Simulation summary

Formula  Symmetry  Method  Result
Sb(BO₃)(TeO₃)  P3  DD-RSH-CAM with spin-orbit coupling  calculated electronic band gap 5.34 eV
NiAs-type MgPo  -  r²SCAN+rVV10  max. principal κL (300 K, BTE, r2SCAN) 2.86 W/mK